HgMgF4 (Cmmm), -0.8% (100) biaxial strain; PBE; atomic volume: 14.2 A^3/atom
GeBi2S2Te2, atomically thin sheet, +0.8% in-plane uniaxial strain perpendicular to the shortest lattice vector; PBE; ΔE vs. the undeformed cell: 0.239 meV per atom; 2D uniaxial stress σ (positive in tension): 0.499 N/m
Ta2SiGe (Pmmm); MACE-MPA-0 (machine-learned potential); Voigt–Reuss–Hill shear modulus: 68.68 GPa; VRH-averaged elastic modulus E: 185.3 GPa
ZrPbSi2O8 (Pmmm), at 7.5 GPa; PBE; theoretical band gap: 0.54 eV
Zr2InS3 (P-3m1), on the lattice of Zr2InSe3; PBEsol; theoretical band gap: 0.00 eV
PbZn2P2 (P-4m2); SCAN; DOS near EF (about ±0.2 eV): 0.453 states/eV per atom
kappa-AlCo3C; PBE; polycrystalline longitudinal elastic wave velocity vl: 7.463 km s⁻¹; transverse sound velocity vt of the polycrystalline aggregate: 4.073 km s⁻¹; ΘD (elastic): 621.9 K
Al2GaScN4 (Pm), -1.6% (001) biaxial strain; mBJ (remark: doubtful); hole effective mass mh* harmonically averaged over directions: 1.351 m_e
CdCaGe (P-62m); PBEsol (remark: doubtful); DOS near EF (about ±0.2 eV): 0.115 states/eV per atom
ZrHfO4 (Pc); MACE-MPA-0 (machine-learned potential); formation energy from the elements: -3.63 eV/atom
La2PbSnO6 (R-3); MACE-MPA-0 (machine-learned potential) (remark: without LO-TO splitting); highest optical phonon frequency at Γ: 548 cm^-1
AuK2PCl6 (Fm-3m); r²SCAN; formation energy from the elements: -1.12 eV/atom